DFT results

Within r²SCAN, the (100) surface of CaPd4Bi2 (P42/mnm) (12.0 Å film) is found to have a theoretical E_gap of 0.00 eV.
Within GGA-PBEsol, VNb₂TaN₄ (112̄0) (P3m1) (7.2 Å film) (remark: doubtful) is found to have a magnetization M of 0.04 μB per atom.